formula  functional  result
film of trigonal silicon nitride (10-10) on CaZn2As2(10-11)  r²SCAN+rVV10  ideal work of separation 1.54 J m⁻²; minimum distance across the interface d_min 2.28 Å; dipole-induced potential shift at the interface -0.20 eV
Fm-3m YH2(111) on I41/amd YSi2(103)  r²SCAN+rVV10  ideal work of separation 1.42 J m⁻²; minimum distance across the interface d_min 2.27 Å; work function of YH2 minus that of YSi2 -1.36 eV
P42/nmc ZrO2(100) on F-43m SiC(110)  r²SCAN+rVV10  ideal work of separation 2.33 J m⁻²; minimum distance across the interface d_min 1.71 Å; dipole-induced potential shift at the interface -3.17 eV
Fd-3m Si(110) on Cc Cu2SiSe3(010)  r²SCAN+rVV10  ideal work of separation 2.16 J m⁻²; minimum distance across the interface d_min 2.23 Å; dipole-induced potential shift at the interface 0.06 eV